First-principles data

Q: What does r²SCAN give for alpha-cristobalite silica?
A: The Frohlich coupling (hole) is 3.6 and the Frohlich coupling (electron) is 1.7.